Calculated properties

| Formula | Space group | System | Functional | Remark | Surface energy σ [J/m^2] | expt. |
|---|---|---|---|---|---|---|
| SrN2 | I4/mmm | (110) surface, 13.6 Å film | DFT (PBEsol) | doubtful: it includes the strain energy of another functional's geometry | 0.4 | - |
| ordered Hf₀.₅Ti₀.₅O₂(100) | C2, monoclinic | 4.8 Å film | DFT (PBE) | doubtful: it includes the strain energy of another functional's geometry | 0.7 | - |
| vacancy-ordered double perovskite Cs2PtBr6 | Fm-3m | (110) surface, 15.0 Å film | LAK | doubtful: it includes the strain energy of another functional's geometry | 0.2 | - |
| Mn2SeTe | R3m | (11-20) surface, 6.3 Å film | PET-OMat-S (machine-learned potential) | not the ground state | 0.3 | - |
| Ru₃Ga(0001) | P6₃/mmc, hexagonal | 10.8 Å film | MACE-MPA-0 (machine-learned potential) | - | 2.0 | - |
| CrTi₃ZrN₅(110) | I4mm, tetragonal | 4.3 Å film | r2SCAN meta-GGA | doubtful: it includes the strain energy of another functional's geometry | 1.4 | - |
| B2 CoAl(110) | - | 10.0 Å film | DFT (PBE) | doubtful: it includes the strain energy of another functional's geometry | 2.1 | - |
| MoReS₂Te₂(110) | Imm2, orthorhombic | 10.0 Å film | DFT (PBE) | doubtful: it includes the strain energy of another functional's geometry | 0.4 | - |
| fcc Ag(111) | - | 21.5 Å film | DFT (PBE) | - | 0.7 | Ag (Fm-3m): mean surface energy = 1.14 J/m² (crystal-vapor) |
| TaTiRu₂(100) | Pmma, orthorhombic | 8.8 Å film | DFT (PBEsol) | - | 2.5 | - |
| TiVO₄(100) | P4̄2₁m, tetragonal | 9.2 Å film | SevenNet-0 (machine-learned potential) | - | 0.5 | - |
| CoPtSi₂(001) | P2₁, monoclinic | 9.4 Å film | DFT (PBEsol) | - | 1.4 | - |